Simulation summary

Compound & Symmetry & Case & Theory & Remark & Result \\
\hline
C1 Hf1 Mo1 N1 & P3m1 & - & MACE-MPA-0 (machine-learned potential) & - & shear modulus (Hill average) 112.1 GPa; Young's modulus (Hill average) 292.5 GPa; elastic constant C11 398.1 GPa; elastic constant C12 149.9 GPa; elastic constant C13 158.1 GPa; elastic constant C33 531.6 GPa \\
ordered In₀.₂₅Ga₀.₂₅Al₀.₅N & P4̄2m & - & SevenNet-l3i5 (machine-learned potential) & - & volume 12.1 Å³/atom \\
Hf1 Mo1 N2 & P3̄m1 & ordered P3̄m1 structure with 25% unlike-atom pairs & PET-OMat-S (machine-learned potential) & - & volume 11.0 Å³/atom \\
ordered Ba₀.₅Sr₀.₅HfO₃ & P4/mmm & ordered P4/mmm structure with 67% unlike-atom pairs & DFT (PBE) & - & energy relative to the P4/mmm order with 33% unlike pairs 1.645 meV/atom \\
H2 Mg1 O2 & - & sheet & PBEsol+D3(BJ) & without LO-TO splitting & highest zone-center phonon frequency 3755 cm-1 \\
Ge6 Lu3 Mn1 V2 & Cmmm & - & DFT (PBE) & - & largest spin moment on one atom 2.070 μB \\
C2 Si1 Zr1 & P3m1 & -2% biaxial strain parallel to (0001) & MACE-MPA-0 (machine-learned potential) & without LO-TO splitting & highest zone-center phonon frequency 724 cm-1 \\
Y2HfSiO7 & Cm & - & DFT (r2SCAN) & doubtful: it includes the strain energy of another functional's geometry & formation energy -3.67 eV/atom \\
NbTi5O12 & C2/m & - & DFT (PBEsol) & - & shortest distance from O to its first shell of neighbours 1.917 Å; longest distance from O to its first shell of neighbours 1.998 Å \\
FeCo2PtB4 & Pm & - & PET-OMat-S (machine-learned potential) & without LO-TO splitting & highest zone-center phonon frequency 673 cm-1 \\
Nb2Co3Si & P63/mmc & - & DFT (PBE) & - & net magnetic moment 0.00 μB/atom \\
Al1 As3 Ga2 & P3m1 & +2.4% biaxial strain parallel to (0001) & GFN1-xTB (tight binding) & without LO-TO splitting & highest zone-center phonon frequency 321 cm-1 \\
Re1 Ru1 & Pm3̄m & - & MACE-MPA-0 (machine-learned potential) & - & energy relative to the P3m1 structure 593.3 meV/atom \\
ordered GeHf₀.₅Ti₀.₅O₃ & Amm2 & - & DFT (PBEsol) & - & formation energy -2.39 eV/atom \\
ordered Al₂Se₁.₅Te₁.₅ & P2/m & - & DFT (LDA) & - & density of states within about 0.2 eV of the Fermi level 0.176 states/eV per atom \\
I1 Li3 S1 & R3 & - & DFT (PBE) & - & bulk modulus 26 GPa \\